Computed values

We ran r2SCAN on Ba2SnPbO6 (100) (I4/m) (8.9 Å slab) and found that its electron affinity χ is 5.26 eV.
We ran PBEsol on the (110) facet of roquesite (CuInS2) (5.8 Å slab) and found that its electron affinity χ is 4.34 eV. When CuInS2 (chalcopyrite, I-42d) is measured, the electron affinity is 4.04 eV.
When the (10-10) surface of wurtzite ZnS (P63mc) (13.3 Å film) is calculated with PBEsol, the electron affinity χ is 3.96 eV. Experimentally, ZnS (cubic, F-43m) has an electron affinity of 3.9 eV (298 K).
When YCuTe2 (11-20) (P3m1) (6.4 Å slab) is calculated with LDA, the electron affinity χ is 4.06 eV.
When a 2D sheet of ordered MoSeTe0.25S0.75 is calculated with PBE (remark: doubtful), the electron affinity χ is 5.26 eV.
We ran r2SCAN+D3(BJ)-ATM on a 2D sheet of Hf2ZrSe6 (R-3) (layer number N = 1) and found that its electron affinity χ is 5.00 eV.
We ran HSE06 on the (001) facet of rutile (TiO2) (14.6 Å slab) and found that its electron affinity χ is 3.11 eV. As measured, TiO2 (rutile, P42/mnm) has an electron affinity of 4 eV (single crystal, derived from Au barrier height, assuming effective mass 9 m0, Au Schottky barrier).
We ran HSE06@PBE on a 2D sheet of SnPtS2Se2 (C2/m) (thickness of 3 layers) and found that its electron affinity χ is 4.78 eV.
We ran LDA on ordered Cd0.75Zn0.25Se (11-20) (P3m1) (6.3 Å slab) and found that its electron affinity χ is 4.15 eV.
We ran LDA on a sheet of Ge2SeTe (P21/m) (1 layer) and found that its electron affinity χ is 3.82 eV.
When the (100) surface of BiSbSe3 (Pnma) (11.6 Å film) is calculated with WC, the electron affinity χ is 4.31 eV.
We ran PBEsol on B1 LiCl (110) (14.3 Å slab) and found that its electron affinity χ is 1.49 eV.
We ran LDA on ZrOS (001) (P2_13) (5.6 Å slab) and found that its electron affinity χ is 3.43 eV.
We ran r2SCAN+D3(BJ) on ordered In0.4Ga0.6As (11-20) (R3m) (8.2 Å slab) and found that its electron affinity χ is 3.87 eV.
We ran PBEsol on beta-Si3N4 (0001) (P6_3/m) (4.4 Å slab) and found that its electron affinity χ is 4.64 eV. As measured, Si3N4 (amorphous) has an electron affinity of 2.1 eV.
We ran PBEsol on HfSiO4 (10-10) (P6_3mc) (5.1 Å slab) and found that its electron affinity χ is 3.09 eV.